First-principles data

At the r2SCAN, of the electrons alone, at long wavelengths level, CsWF7 (R3) shows an index of refraction (n) of 1.497 and a birefringence Δn of 0.021.